DFT results

Formula  System  Method  Remark  Infrared intensity (per cell, field normal to the surface) [km/mol]
α-quartz SiO2(0001) surface with 9.7 geminal silanols/nm²  band of the O-H stretch of hydrogen-bonded OH bonded to Si (the higher in wavenumber of 2 such; one mode per cell) at the reacting site before the step O-H* + SiMe3(NMe2) → O-SiMe3* + HNMe2, 1.4 nm² cell  DFT-PBEsol  not checked against measurements  0.0